Calculated properties

[HSE03] carbon, 2D sheet (remark: doubtful): work function = 4.3 eV
[PBE+D3(BJ)] YInCl2, sheet, two layers, turned 180°, Cl over Y (remark: doubtful): work function = 4.6 eV
[r2SCAN meta-GGA] niobium disulphide, 2D sheet, parallel bilayer, S-on-S stacking: work function = 6.2 eV
[optB88-vdW] PtNiSe2, sheet, two layers, parallel, Se over Ni (remark: doubtful): work function = 5.1 eV
[DFT (PBEsol)] cobalt ditelluride, 2D sheet, two monolayers in the same orientation, tellurium above cobalt: work function = 4.8 eV
[HSE06 hybrid DFT] GeSc2Se2Te2, 2D sheet, 2L, θ = 180°, Se atop Te (remark: doubtful: the step to a band edge, which was taken from another method's bands, may not hold here): work function = 5.6 eV
[r2SCAN+SOC] PbGeSe2Te, 2D sheet, 180°-twisted bilayer, Se-on-Se stacking (remark: doubtful): work function = 6.1 eV
[DFT-LDA] MgSiS3, 2D sheet, two monolayers in the same orientation, sulfur above silicon (remark: doubtful): work function = 5.2 eV
[PBE+D3(BJ)] InSbSeTe2, sheet, two layers, parallel, Te over In (remark: doubtful): work function = 5.3 eV
[r2SCAN meta-GGA] B2S2Te, sheet, two layers, turned 180°, S over S: work function = 3.7 eV